IrAsTe in Pca21
functional: DFT-PBEsol
remark: without LO-TO splitting
highest Γ-point phonon frequency: 257 cm^-1

Cs2MnF2Cl4 in I4/mmm
functional: DFT-PBEsol
remark: without LO-TO splitting
highest Γ-point phonon frequency: 614 cm^-1

Au2GaSb in I-42d
functional: DFT-PBEsol
remark: without LO-TO splitting
highest Γ-point phonon frequency: 218 cm^-1

AgCu4Al3 in P3m1
functional: EAM (force field)
remark: without LO-TO splitting
highest Γ-point phonon frequency: 277 cm^-1

HfTiMoCo in F-43m
functional: MACE-MPA-0 (machine-learned potential)
remark: without LO-TO splitting
highest Γ-point phonon frequency: 208 cm^-1

Sr4Sb2N in I4/mmm
functional: DFT-PBEsol
remark: without LO-TO splitting
highest Γ-point phonon frequency: 336 cm^-1

CrRu5 in Cm
functional: DFT-PBEsol
remark: without LO-TO splitting
highest Γ-point phonon frequency: 289 cm^-1

TaAsO5 in P4/n
functional: SevenNet-l3i5+D3(BJ) (machine-learned potential)
remark: without LO-TO splitting
highest Γ-point phonon frequency: 952 cm^-1

TaW3 in Immm
functional: DFT-PBEsol
remark: without LO-TO splitting
highest Γ-point phonon frequency: 217 cm^-1

Ba2AuSe in Pmmn
functional: DFT-r2SCAN
remark: without LO-TO splitting
highest Γ-point phonon frequency: 118 cm^-1

SrTeO4 in C2/c
functional: DFT-PBEsol
remark: without LO-TO splitting
highest Γ-point phonon frequency: 774 cm^-1

NbIrCo in P63/mmc
functional: DFT-PBEsol
remark: without LO-TO splitting
highest Γ-point phonon frequency: 256 cm^-1

Ag8In3 in C2/m
functional: DFT-PBEsol
remark: without LO-TO splitting
highest Γ-point phonon frequency: 153 cm^-1

SrCa4O5 in C2/m
functional: DFT-PBEsol
remark: without LO-TO splitting
highest Γ-point phonon frequency: 466 cm^-1

Co2AgCu2Al5 in Cm
functional: EAM (force field)
remark: doubtful: it relaxed to a cell whose proportions differ from the given one's by over 8%; without LO-TO splitting
highest Γ-point phonon frequency: 323 cm^-1

SrCu4Ga4 in I4/m
functional: PET-OMat-S (machine-learned potential)
remark: without LO-TO splitting
highest Γ-point phonon frequency: 262 cm^-1

CoS2Cl2 in C2/m
functional: MACE-MPA-0 (machine-learned potential)
remark: without LO-TO splitting
highest Γ-point phonon frequency: 426 cm^-1

Ti2TaW2Mo4 in C2/m
functional: MACE-MPA-0 (machine-learned potential)
remark: without LO-TO splitting
highest Γ-point phonon frequency: 261 cm^-1

Ti5AlPb2 in I4/mcm
functional: DFT-PBEsol
remark: without LO-TO splitting
highest Γ-point phonon frequency: 451 cm^-1

AgAuSn in F-43m
functional: DFT-PBEsol
remark: without LO-TO splitting
highest Γ-point phonon frequency: 141 cm^-1

Ba2SrZn in P4mm
functional: DFT-PBEsol
remark: without LO-TO splitting
highest Γ-point phonon frequency: 110 cm^-1

Ti2NbRu6Al3 in P-3m1
functional: DFT-PBEsol
remark: without LO-TO splitting
highest Γ-point phonon frequency: 326 cm^-1

Ta2NbAsP2 in Amm2
functional: PET-MAD-S 1.6 (machine-learned potential)
remark: without LO-TO splitting
highest Γ-point phonon frequency: 375 cm^-1

Ga6Sn in P4/nbm
functional: MACE-MPA-0 (machine-learned potential)
remark: without LO-TO splitting
highest Γ-point phonon frequency: 196 cm^-1

CaSb2F12 in P-1
functional: rVV10
remark: without LO-TO splitting
highest Γ-point phonon frequency: 647 cm^-1

Ti2MoC3 in Pnma
functional: DFT-PBEsol
remark: without LO-TO splitting
highest Γ-point phonon frequency: 694 cm^-1

CaLa2Pd2 in P4/mbm
functional: DFT-PBEsol
remark: without LO-TO splitting
highest Γ-point phonon frequency: 186 cm^-1

Hf6Fe5Ni in Immm
functional: SevenNet-0 (machine-learned potential)
remark: doubtful: it relaxed to a cell whose proportions differ from the given one's by over 8%; without LO-TO splitting
highest Γ-point phonon frequency: 209 cm^-1

YAg8 in I4/mmm
functional: PET-MAD-S 1.6 (machine-learned potential)
remark: without LO-TO splitting
highest Γ-point phonon frequency: 171 cm^-1

Mg4NiCu2 in R-3m
functional: DFT-PBEsol
remark: without LO-TO splitting
highest Γ-point phonon frequency: 299 cm^-1

Fr2VOF5 in I4mm
functional: DFT-PBEsol
remark: without LO-TO splitting
highest Γ-point phonon frequency: 941 cm^-1

TiNiCuAl in F-43m
functional: EAM (force field)
remark: without LO-TO splitting
highest Γ-point phonon frequency: 252 cm^-1